Computed values

Task: estimate the DFT-PBEsol result for TiIn2 [Cmmm].
Answer: mean density of states in a window of roughly ±0.2 eV centred on E_F 0.517 states/eV per atom, G_Hill 45.96 GPa, isotropic Young's modulus in the Voigt–Reuss–Hill (VRH) scheme 118.1 GPa, ν_VRH 0.284, polycrystalline P-wave velocity 4.429 km/s and speed of sound (shear waves, polycrystal) 2.431 km/s